Simulation summary

Crystal  System  Functional  Remark  Reaction energy of the ligand's uptake [eV]
HfF4(-111)  reaction Hf* + F* + HCl(g) → HfCl* + HF(g) at a top Hf atom (originally bonded to 6 F), 1.78 nm² cell  HSE06-D3(BJ)//r2SCAN+rVV10  not checked against measurements  0.13